Calculated properties

| Crystal | System | Theory | Remark | κ$_{lat}$ at 300 K with the defects modeled as pure mass disorder [W/(m·K)] | Lattice thermal conductivity at 300 K with defect scattering from force-constant changes only [W/(m·K)] |
|---|---|---|---|---|---|
| zinc blende SiC | Cu$_{Si}$ center, 1×10^20 uncharged defects per cm³, each with 3 unpaired electrons | PBEsol (partly with r²SCAN force constants) + T-matrix and Boltzmann transport | the same calculation in r2SCAN missed its lab check; leaves out scattering by the defect's spin or reorientation; may not be converged in the phonon mesh; from a small supercell, whose images affect the defect strongly | 275 | 295 |